Simulation summary

* AlAs (aluminium arsenide) (F-43m, no. 216), primary knock-on aluminum atom, PKA bonded to 4 As, 144-atom supercell, 0 K, recoil along [0.34 0.92 -1], 49° from the direction to a bonded neighbor, impact parameter 1.0 Å relative to the Al atom 3.9 Å ahead: r2SCAN molecular dynamics highest kinetic energy reached by any atom except the primary knock-on atom after a recoil of 6.91 eV 1.3 eV, highest kinetic energy reached by any atom except the primary knock-on atom after a recoil of 8.29 eV 0.7 eV, highest kinetic energy reached by any atom except the primary knock-on atom after a recoil of 9.09 eV 1.0 eV, highest kinetic energy reached by any atom except the primary knock-on atom after a recoil of 9.95 eV 0.6 eV
* GaN (gallium mononitride) (P63mc, no. 186), primary knock-on gallium atom, wurtzite, PKA coordinated by 4 N, 192-atom box at 0 K, initial velocity along [-0.52 1 -0.48 0.13], 41° from the closest bond, line of flight 0.5 Å from the Ga atom 3.2 Å in front: r2SCAN molecular dynamics highest kinetic energy reached by any atom except the primary knock-on atom after a recoil of 35.7 eV 10.6 eV, highest kinetic energy reached by any atom except the primary knock-on atom after a recoil of 42.8 eV 13.3 eV, highest kinetic energy reached by any atom except the primary knock-on atom after a recoil of 46.9 eV 15.0 eV, highest kinetic energy reached by any atom except the primary knock-on atom after a recoil of 51.4 eV 16.6 eV